A Si dangling bond (backed by two Si and one Ge, a centre of the Pb family) near the interface of SiO2 on Si0.75Ge0.25(001) coherently strained to Si (0.9 Å into the Si0.75Ge0.25 from interface 1, total charge 0, reaction: Si-H + HF → Si-F + H2) was studied in r²SCAN + harmonic transition-state theory (remark: one path at one site in one model; only H's modes are counted; no tunnelling; not checked against measurements), where its hydrogen-to-deuterium isotope effect on the forward reaction rate at 125 °C equals 3.4 and its hydrogen-to-deuterium isotope effect on the forward reaction rate at 400 °C equals 2.3.
an N dangling bond (back-bonded to two Si) near the nitrided SiO2/Si(001) interface (1.9 Å into the amorphous SiO2 from interface 2, total charge 0, reaction: N-H → bare N + H on a nearby anion) was studied in r²SCAN + harmonic transition-state theory (remark: one path at one site in one model; only H's modes are counted; no tunnelling; not checked against measurements), where its hydrogen-to-deuterium isotope effect on the forward reaction rate at 125 °C equals 3.5, its hydrogen-to-deuterium isotope effect on the forward reaction rate at 400 °C equals 2.3, its deuterium kinetic isotope effect (kH/kD) for the backward reaction at 125 °C equals 3.3 and its deuterium kinetic isotope effect (kH/kD) for the backward reaction at 400 °C equals 2.2.
Within r²SCAN + harmonic transition-state theory, Si2N2O/Si(001) interface with a nearby nitrogen vacancy (0.2 Å into the Si from interface 1, total charge +2, reaction: H in the N vacancy → the vacancy + H on a nearby anion) (remark: one path at one site in one model; only H's modes are counted; no tunnelling; not checked against measurements) is found to have a hydrogen-to-deuterium isotope effect on the forward reaction rate at 125 °C of 1.8, a hydrogen-to-deuterium isotope effect on the forward reaction rate at 400 °C of 1.6, a deuterium kinetic isotope effect (kH/kD) for the backward reaction at 125 °C of 4.7 and a deuterium kinetic isotope effect (kH/kD) for the backward reaction at 400 °C of 2.6.
a vacant O site near the interface of amorphous Al2O3 on bixbyite-phase In2O3(001) (0.0 Å into the bixbyite In2O3 from interface 1, total charge 0, reaction: the O vacancy + H2 → 2 H on its cations) was studied in r²SCAN + harmonic transition-state theory (remark: one path at one site in one model; only H's modes are counted; no tunnelling; not checked against measurements), where its hydrogen-to-deuterium isotope effect on the forward reaction rate at 125 °C equals 3.5, its hydrogen-to-deuterium isotope effect on the forward reaction rate at 400 °C equals 2.5, its deuterium kinetic isotope effect (kH/kD) for the backward reaction at 125 °C equals 2.3 and its deuterium kinetic isotope effect (kH/kD) for the backward reaction at 400 °C equals 1.8.
Within r²SCAN + harmonic transition-state theory, vacant O site near the boundary between non-crystalline SiO2 and non-crystalline InGaZnO4 (model 2) (0.5 Å into the amorphous InGaZnO4 from interface 1, total charge +1, reaction: H in the O vacancy → the vacancy + H on a nearby anion) (remark: one path at one site in one model; only H's modes are counted; no tunnelling; not checked against measurements) is found to have a hydrogen-to-deuterium isotope effect on the forward reaction rate at 125 °C of 2.6, a hydrogen-to-deuterium isotope effect on the forward reaction rate at 400 °C of 1.9, a deuterium kinetic isotope effect (kH/kD) for the backward reaction at 125 °C of 5.4 and a deuterium kinetic isotope effect (kH/kD) for the backward reaction at 400 °C of 2.8.
an O-vacancy defect near the SiO2–4H-SiC(11-20) interface (0.0 Å into the amorphous SiO2 from interface 1, total charge 0, reaction: Si-Si + H2O → Si-OH + H-Si) was studied in r²SCAN + harmonic transition-state theory (remark: one path at one site in one model; an end point may not be fully relaxed; may include a change elsewhere in the stack; only H's modes are counted; no tunnelling; not checked against measurements), where its hydrogen-to-deuterium isotope effect on the forward reaction rate at 125 °C equals 4.9, its hydrogen-to-deuterium isotope effect on the forward reaction rate at 400 °C equals 2.7, its deuterium kinetic isotope effect (kH/kD) for the backward reaction at 125 °C equals 2.7 and its deuterium kinetic isotope effect (kH/kD) for the backward reaction at 400 °C equals 1.9.
a Ga dangling-bond centre with two As and one O neighbours near the interface of Al2O3 and cation-terminated In0.5Ga0.5As(001) (0.5 Å into the In0.5Ga0.5As from interface 2, the lower cation-terminated (001) face of In0.5Ga0.5As against Al2O3, total charge 0, reaction: Ga-H + H′2 → Ga-H′ + HH′) was studied in r²SCAN + harmonic transition-state theory (remark: one path at one site in one model; the reactants have a lower arrangement; only H's modes are counted; no tunnelling; not checked against measurements), where its hydrogen-to-deuterium isotope effect on the forward reaction rate at 125 °C equals 1.5 and its hydrogen-to-deuterium isotope effect on the forward reaction rate at 400 °C equals 1.6.